| Crystal | Space group | Case | Functional | Remark | Result |
|---|---|---|---|---|---|
| cubic MoAu3Te4 | P-43m | - | BLYP | - | mean density of states in a window of roughly ±0.2 eV centred on E_F 1.022 states/eV per atom; maximum local spin moment 0.070 μB |
| cubic TaW2Ru | Fm-3m | - | PET-MAD-S 1.6 (machine-learned potential) | - | bulk modulus K 245 GPa |
| bromoform (CHBr3) | P63 | at 2 GPa | PET-OMat-S+D3(BJ) (machine-learned potential) | - | atomic volume 20.8 Å³/atom |
| hexagonal TiWAlC | P-6m2 | +1% uniaxial strain along [1-100], other dimensions held | DFT (PBEsol) | - | mean density of states in a window of roughly ±0.2 eV centred on E_F 0.529 states/eV per atom; total energy per atom referenced to zero strain 1.313 meV atom⁻¹; uniaxial tensile stress (negative in compression) 3.405 GPa |
| Y2TaN3O | Immm | at 15 GPa | hybrid DFT (HSE06) | - | computed bandgap energy 1.05 eV |
| trigonal Ba2SrFe3O9 | P-3m1 | +2.25% shear strain between [11-20] and [1-100] | DFT (r2SCAN) | doubtful: the cells may differ in a second way, such as a distortion that only some of them made, so their differences needn't come from the stated change | shortest bond length from Fe to its first coordination sphere 1.861 Å; d_max from Fe to its first coordination shell 2.089 Å |
| rhombohedral TaMo6 | R-3m | - | PET-MAD-S 1.6 (machine-learned potential) | - | bulk modulus K 175 GPa |
| rhombohedral Mg2Sn5S5Se2 | R3m | -2.4% biaxial strain in the (10-10) plane | DFT (r2SCAN) | - | mean density of states in a window of roughly ±0.4 eV centred on E_F 0.052 states/eV per atom; total energy per atom referenced to zero strain 8.832 meV atom⁻¹; mean in-plane stress (negative in compression) -2.578 GPa |